First-principles data

* MgLaPd2Ge2, (10-10) surface slab, ca. 8 Å thick, in the ordered crystal's own setting, outermost Pd sites occupied by Ni: rev-vdW-DF2 D(E) averaged from about 0.2 eV below to about 0.2 eV above E_F 0.541 states/eV per atom
* cubic Ta3Ru (Fm-3m): DFT (r2SCAN) lattice parameter a 6.430 Å, crystal density 16.09 g cm⁻³, average distance from each atom to its closest neighbor 2.784 Å, minimum nearest-neighbour distance 2.784 Å